Q: What does r²SCAN give for N_O in zircon-type ZrSiO4?
A: The nearest-neighbor N-O distance (charge state +5) is 1.15 Å, the N dopant offset from the lattice site at q = +5 is 1.55 Å, the nearest-neighbor N-O distance (charge state +4) is 1.17 Å and the N dopant offset from the lattice site at q = +4 is 1.24 Å.

Task: estimate the DD-RSH-CAM result for interstitial N in HfSiO4 (space group I41/amd) (remark: this charge state isn't settled).
Answer: nearest-neighbor N-O distance (charge state +3) 1.23 Å, nearest-neighbor N-O distance (charge state 0) 1.33 Å, nearest-neighbor N-O distance (charge state -1) 1.46 Å and nearest-neighbor N-Si distance (charge state -3) 1.80 Å